{"compound": "ZnO", "system": "C_{O}", "method": "r²SCAN", "remark": "the spin is unsure", "C site-projected magnetic moment inside the PAW augmentation sphere, defect charge +1 [μB]": 0.97, "C site-projected magnetic moment inside the PAW augmentation sphere, defect charge 0 [μB]": 0.65, "C site-projected magnetic moment inside the PAW augmentation sphere, defect charge -1 [μB]": 0.33}
{"compound": "anatase TiO2", "space_group": "I41/amd", "system": "C on Ti's site", "method": "r²SCAN", "remark": "this charge state isn't settled", "C site-projected magnetic moment inside the PAW augmentation sphere, defect charge +3 [μB]": 0.00}
{"compound": "1T-HfS2", "system": "C_{i}", "method": "r2SCAN+rVV10", "remark": "the spin is unsure; a lower state may be missing", "C site-projected magnetic moment inside the PAW augmentation sphere, defect charge -1 [μB]": 0.19}
{"compound": "C-type Dy2O3", "system": "C_{O}", "method": "r²SCAN", "remark": "the spin is unsure; 4f moments left out", "C site-projected magnetic moment inside the PAW augmentation sphere, defect charge +3 [μB]": 0.36, "C site-projected magnetic moment inside the PAW augmentation sphere, defect charge +2 [μB]": 0.68, "C site-projected magnetic moment inside the PAW augmentation sphere, defect charge 0 [μB]": 0.78, "C site-projected magnetic moment inside the PAW augmentation sphere, defect charge -1 [μB]": 0.37}